Calculated properties

rev-vdW-DF2 run on MoBr4 (C2/m) (remark: open d shells are described poorly without a U) finished: shortest Br-Br distance = 3.253 Å, shortest Br-Mo distance = 2.458 Å, shortest Mo-Mo distance = 2.810 Å
rev-vdW-DF2 run on monoclinic RhBr₃ (#12) (remark: has imaginary modes) finished: shortest Br-Br distance = 3.393 Å, shortest Br-Rh distance = 2.494 Å